LuScZnIn [I4/mmm], -1.5% biaxial strain in the (110) plane by DFT-HSE06 -> density of states within about 0.2 eV of the Fermi level 0.504 states/eV per atom, energy relative to the unstrained cell 2.036 meV/atom, mean in-plane stress, positive in tension -1.156 GPa
In1 Nb1 Sn1 [Cmcm, #63] by DFT-HSE06 -> density of states within about 0.2 eV of the Fermi level 0.249 states/eV per atom
Au5 Sr1 [P6/mmm, #191], cell parameters taken from SrPt5 by DFT-HSE06 -> density of states within about 0.2 eV of the Fermi level 0.306 states/eV per atom
WMo [Cmmm] by DFT-HSE06 -> density of states within about 0.2 eV of the Fermi level 0.357 states/eV per atom, mean Fermi velocity 9.883 10⁵ m/s
Se3 Sn1 Te1 Zn3 [R3m, #160] by mBEEF -> density of states within about 0.2 eV of the Fermi level 0.168 states/eV per atom
Cu2 In1 Ta2 [I4/mmm, #139] by DFT-HSE06 -> density of states within about 0.2 eV of the Fermi level 0.655 states/eV per atom
Ni1 Pd1 V4 [Cmmm, #65], +3% biaxial strain parallel to (001), zero out-of-plane strain by rMS-RPBEl -> density of states within about 0.2 eV of the Fermi level 1.119 states/eV per atom
Ag1 Ba2 [I4/mmm, #139] by r2SCAN+D4 -> density of states within about 0.2 eV of the Fermi level 0.914 states/eV per atom, mean Fermi velocity 3.990 10⁵ m/s
Co4 Fe1 Mn1 [P3m1, #156] by DFT-PBEsol -> density of states within about 0.2 eV of the Fermi level 1.339 states/eV per atom, spin polarisation near the Fermi level -0.92 %, shear modulus (Hill average) 117.9 GPa, Young's modulus (Hill average) 297.2 GPa, elastic constant C11 406.5 GPa, elastic constant C12 180.3 GPa
Ge1 Pd1 Ti1 [P-62m, #189], under biaxial strain of +1.2% in the (0001) plane by DFT (LDA) -> density of states within about 0.2 eV of the Fermi level 0.490 states/eV per atom, energy relative to the unstrained cell 1.995 meV/atom, mean in-plane stress, positive in tension 1.878 GPa
Ir1 Ni1 Pd1 Ta1 [I-4m2, #119] by DFT-HSE06 -> density of states within about 0.2 eV of the Fermi level 0.406 states/eV per atom, mean Fermi velocity 5.161 10⁵ m/s
Hf3Ru2Ni [P4/mmm] by DFT-HSE06 -> density of states within about 0.2 eV of the Fermi level 0.592 states/eV per atom
Sn2Si2CGe3 [Amm2], -4.5% uniaxial strain along [001] by DFT-PBEsol (remark: doubtful: the k-mesh, or the interpolation on it, may be too coarse) -> density of states within about 0.2 eV of the Fermi level 0.169 states/eV per atom
Ir1 O2 [P4_2/mnm, #136], -3% [001] uniaxial strain by optB88-vdW -> density of states within about 0.2 eV of the Fermi level 0.519 states/eV per atom, energy relative to the unstrained cell 14.70 meV/atom, uniaxial stress, positive in tension -13.72 GPa
P2 Sn2 Ti1 Zr1 [P4mm, #99] by DFT (LDA) -> density of states within about 0.2 eV of the Fermi level 0.512 states/eV per atom
BaMnAs [P4/nmm] by HSEsol (remark: doubtful: it relaxed to a cell whose proportions differ from the given one's by over 8%) -> density of states within about 0.2 eV of the Fermi level 0.178 states/eV per atom, spin polarisation near the Fermi level -76.42 %, largest spin moment on one atom 4.345 μB